Simulation summary

tetragonal AlAuNi2 in #123 / PBEsol / VRH shear modulus G: 89.28 GPa / aggregate Young's modulus Y (VRH): 232.1 GPa / elastic stiffness constant C11: 281.7 GPa / elastic stiffness constant C12: 130.4 GPa / elastic stiffness constant C13: 162.6 GPa / elastic stiffness constant C33: 266.6 GPa
trigonal Pd2AuSbSn in #156 / HSE06 / electronic density of states near the Fermi level (within about 0.2 eV): 0.319 states/eV per atom
PbSi6C7 in I-4m2 / PBEsol / CBM effective mass: 0.33 m₀
Hg4SSe2Te in C2/m / HSE06 / calculated bandgap energy: 0.00 eV
orthorhombic Pd3Ni3Ti2 in #21 / WC (remark: doubtful: it includes the strain energy of another functional's geometry) / TiPd3–TiNi3 mixing energy (I4/mmm endmembers as reference): 40.32 meV per atom
tetragonal Al2ZnTi3 in #123 / PBEsol / ΔE_f: -0.35 eV per atom
orthorhombic PtTa in #51 / r²SCAN / electrical resistivity at 300 K: 22.3 micro-ohm cm
cubic InRh2Ta in #225 / PBEsol / frequency of the lowest Γ-point optical mode (negative values denote imaginary frequencies): 81.79 cm^-1